Calculated properties

r2SCAN+rVV10 gives an m-ZrO$_2$ (111) slab in vacuum (P21/c, 8 cation layers) (H$_2$O adsorbed on both faces, 4 per 49 Å² on each) (remark: the same calculation in HSE06 missed its lab check; sensitive to the arrangement of H; the k-mesh can miss a band edge) an ionisation energy (from the bulk band edge, mean of both faces) of 6.42 eV.
r2SCAN+rVV10 gives a substrate-free HfO$_2$ film 6 cation layers thick, cut parallel to the (100) plane of the antipolar Pbca crystal (Miller indices referred to a 10.0 × 5.2 × 5.0 Å cell, NH substituted for O, 2 per 26 Å² surface cell on each side) (remark: the same calculation in HSE06 missed its lab check; sensitive to the arrangement of H; the k-mesh can miss a band edge) an ionisation energy (from the bulk band edge, mean of both faces) of 6.34 eV.
one-shot HSE06 on r2SCAN+rVV10 orbitals and geometries gives a free-standing (010) film of 6 cation layers cut from monoclinic (P21/c) Hf0.5Zr0.5O2 (Hf and Zr in alternate planes, with 1 × (3 O replaced by 2 N) on each face per 27 Å² cell) (remark: this method missed its lab check; the k-mesh can miss a band edge) an ionisation energy (from the bulk band edge, face with the higher vacuum level) of 8.92 eV and an ionisation energy (from the bulk band edge, face with the lower vacuum level) of 6.85 eV.